First-principles data

According to rev-vdW-DF2, the elementary step CCCC_ad → 2 C2_ad on Si-terminated NbSi₂(101̄2) (remark: this method missed its lab check) has an activation barrier from the adsorbed reactant of 1.36 eV.
At the DFT-HSE06 level, CaNi2Si (P63/mmc) (r2SCAN structure) shows a product ρλ of resistivity and mean free path (constant mean free path, along a) of 7.79 ×10⁻¹⁶ Ω m², a product ρλ of resistivity and mean free path (constant mean free path, along c) of 30.1 ×10⁻¹⁶ Ω m² and a product ρλ of resistivity and mean free path (constant mean free path, from the conductivity's mean over directions) of 10.3 ×10⁻¹⁶ Ω m².
At the PBE0-D3(BJ) level, the gas-phase reaction cyclo[CH(SiI3)CHCHCHCH] → cyclo[CHCHCHCHCHI] + SiI2 shows a magnitude of the transition state's imaginary frequency of 263 cm-1, a Si-I distance in the transition state (breaking bond) of 3.418 Å, a Si-C distance in the transition state (breaking bond) of 2.795 Å and a C-I distance in the transition state (forming bond) of 2.759 Å.
According to RPBE, substitutional Al on the Sc site at the Al₃Sc(111)/Ru(0001) coincidence interface (one antisite atom per 0.87 nm², matched at 3:13 surface cells, rotated by 16.1°, Ru strained by 2.7% and 2.7%) (remark: the same calculation in r2SCAN missed its lab check; an idealized interface, with no sites tried inside the Ru; the conductor would break within itself first) has a Rice-Wang change in the work of separation per antisite atom (negative if embrittling) (antisite atom on the Ru fracture surface) of 0.85 eV.
According to rev-vdW-DF2, the decomposition of surface-bound CH₂CH to surface-bound C₂H₂ and hydrogen adatom on Co(0001) (remark: this method missed its lab check) has an activation barrier from the adsorbed reactant of 0.17 eV.
At the r2SCAN+rVV10 level, WF6 adsorbed on hydroxylated bixbyite In2O3(111), with 3.4 bridging OH per nm² (coverage 0.56 per nm², intact) (remark: not checked against measurements; at best metastable, as a reacted form is lower in r2SCAN+rVV10; a bond of the surface opens) shows an adsorption energy (negative if bound) of -2.08 eV.
According to r2SCAN+rVV10, a Pbcn Hf₀.₅Zr₀.₅O₂ (111) slab in vacuum (2 cation layers) (indexed on a 4.9 × 5.7 × 5.2 Å cell, Hf and Zr in alternate planes, bare) (remark: not checked against measurements; the film left that phase as it relaxed, and what it became depends on the search) has an excess energy per surface area (mean of both faces, relative to the crystal) of 1.473 J/m², an energy relative to the bulk monoclinic (P21/c) phase of 1243.3 meV per cation and a magnitude of the difference between its faces' vacuum levels of 0.02 eV.
According to PBEsol ΔSCF on r2SCAN+rVV10 geometries, an I atom (in HfI3; bonded to Hf; one of 3 alike) of reacted HfI4 (split into HfI3 (on O) and I (on Si)) on CH₃-terminated amorphous SiO₂ (4.1 Si-CH₃ nm⁻²) (coverage 0.69 per nm²) (remark: its lab check passed, but had no case like this; one small patch, and a learned potential made the glass; other products may be lower) has a core-level I 3d5/2 binding energy (from the vacuum level of the adsorbate-free surface, calibrated to one measured line) of 625.06 eV.
At the scalar-relativistic LDA level, a pair of neutral Rb and Ag atoms in vacuum (lowest electronic state found, head-on collision, by centre-of-mass energy) (remark: not checked against measurements) shows a distance of closest approach (at 1 eV) of 2.033 Å, a distance of closest approach (at 3 eV) of 1.898 Å, a distance of closest approach (at 10 eV) of 1.671 Å, a distance of closest approach (at 30 eV) of 1.426 Å, a distance of closest approach (at 100 eV) of 1.147 Å and a distance of closest approach (at 300 eV) of 0.912 Å.
According to DFT-r2SCAN, C-site N impurity at the basal 90° Shockley partial dislocation with Si core in silicon carbide (P6₃mc) (4H polytype, Burgers vector 1/3⟨1-100⟩, line along ⟨11-20⟩, glide plane (0001), core structure: glide set, with the double-period reconstruction, one defect per 12.3 Å of line) has a distance from N to its nearest atom (in the bulk, charge +1) of 1.91 Å and a Löwdin charge of N (in the bulk, charge +1) of -0.87 e.
At the r2SCAN+rVV10//rev-vdW-DF2 level, the dissociation of adsorbed HCOOH into adsorbed HCOO and H on CO-precovered Rh(111) (9.9 CO per nm²) (1.01 nm² cell) (remark: the same calculation in rev-vdW-DF2 missed its lab check on clean surfaces' barriers; the barrier may be too high, as the path starts above the reactants' lowest state; any barrier to entering the layer is left out; the slab's lower magnetic state isn't used) shows an energy of the transition state relative to the gas-phase reactant of -0.16 eV.
According to r2SCAN with semicore states, a Ga atom (bonded to 4 O at 1.82 to 1.86 Å) in amorphous mixed oxide of indium, gallium and zinc in the atomic proportions 1:3:6 (defect-free, quenched sample 2) (remark: such values missed their lab check; a learned potential made the glass) has a quadrupole coupling C_Q of ⁷¹Ga of 12.7 MHz.
According to DFT-r2SCAN, an extra Tl atom in organosilicate glass (SiCOH) with two methyl groups to three Si (charge +2, mean over cells' lowest sites) (remark: this method missed its lab check; the glass is a bond-switching model; charge or spin leaves the guest in some cells) has a distance from Tl to its nearest atom of 2.75 Å.
At the RPBE//r2SCAN+rVV10 level, the reaction Ni(CF3COO)* + Cl* + CF3COOH(g) → Ni(CF3COO)2* + HCl(g) at a top Ni atom (originally bonded to 5 Cl) on (101̄4) NiCl₂ (1.44 nm² cell) (remark: not checked against measurements) shows a reaction energy of the ligand's uptake of 0.74 eV.
At the r2SCAN+rVV10 on rescaled PBEsol geometries level, atomic H_ads on the (100) face of copper (Fm3̄m) (unreconstructed, with the step along [011], on the vicinal (9 -1 1) surface with terraces 11.4 Å wide, one H per 7.6 Å of step, with H at the step, bonded to 2 Cu of the step's edge and 1 Cu of the step's foot) (remark: not checked against measurements) shows an energy relative to its best terrace site of -0.06 eV.
According to rev-vdW-DF2, a single Mn adatom on uncoated AlN(101̄0) (unreacted with the surface) (remark: the same calculation in r2SCAN+rVV10 missed its lab check) has a binding energy against the free atom (positive if bound) of 2.10 eV.